| formula | system | method | remark | Cl-Cl distance (breaking bond) [Å] | Cl-Cl Mayer bond order (breaking bond) | Pt-Cl distance (shorter forming bond) [Å] | Pt-Cl Mayer bond order (shorter forming bond) | Pt-Cl distance (longer forming bond) [Å] | Pt-Cl Mayer bond order (longer forming bond) |
|---|---|---|---|---|---|---|---|---|---|
| transition state for the oxidative addition reaction PtCl2(CO) + Cl2 → PtCl4(CO) in the gas phase | singlet path | ωB97X-D3(BJ) | spin-contaminated | 2.28 | 0.69 | 2.32 | 0.60 | 2.58 | 0.41 |